First-principles data

Calculations on CaCuO₂ (P4/mmm) (+2% biaxial strain in the (100) plane, other dimensions held) with GGA-PBEsol yield a bulk resistivity at room temperature of 8.0 uOhm cm.

Calculations on L12 TiRh₃ with r²SCAN yield a bulk resistivity at room temperature of 12.4 uOhm cm.

Calculations on In (I4/mmm) with GGA-PBEsol yield a bulk resistivity at room temperature of 7.7 uOhm cm. Measurements on it find a resistivity of 8.4 μΩ cm (293 K).

With GGA-PBEsol, we obtain for ZrVWC2 (R3m) a bulk resistivity at room temperature of 21.2 uOhm cm.

Calculations on NaTiS₂ (R3̄m) with GGA-PBEsol (remark: doubtful) yield a bulk resistivity at room temperature of 160.2 uOhm cm.

Calculations on VNbCO (P3m1) with GGA-PBEsol yield a bulk resistivity at room temperature of 35.3 uOhm cm.

With r²SCAN, we obtain for hcp Y (P6₃/mmc) a bulk resistivity at room temperature of 60.5 uOhm cm. In experiments on Y (P63/mmc), the resistivity is 55.6 μΩ cm (hcp, 298 K).

With r²SCAN, we obtain for WIrGe₂ (Fm3̄m) a bulk resistivity at room temperature of 31.0 uOhm cm.

Calculations on B1 TaC (+1.6% biaxial strain in the (001) plane, other dimensions held) with r²SCAN yield a bulk resistivity at room temperature of 26.1 uOhm cm. When unstrained TaC (fcc, Fm-3m) is measured, the resistivity is 30 μΩ cm (pyrolytic deposit).

With r²SCAN, we obtain for AlB2-type ZrB2 (P6/mmm) (-0.8% uniaxial strain along [11-20]) a bulk resistivity at room temperature of 5.1 uOhm cm. In experiments on unstrained ZrB2 (AlB2 type, P6/mmm), the resistivity is 9.2 μΩ cm (293 K).

With r²SCAN, we obtain for RuCuAl2 (P4/mmm) a bulk resistivity at room temperature of 8.7 uOhm cm.

With r²SCAN, we obtain for hcp Re (+2.4% biaxial strain in the (0001) plane) a bulk resistivity at room temperature of 26.9 uOhm cm. When unstrained Re (hcp, P63/mmc) is measured, the resistivity is 18.6 μΩ cm.